Calculated properties

| compound | symmetry | theory | N(E) within ~0.4 eV of EF [states/eV per atom] |
|---|---|---|---|
| Cu6InO8 | Fm-3m | r2SCAN | 0.438 |
| strontium copper oxide Sr2Cu2O5 | #55 | r2SCAN | 0.465 |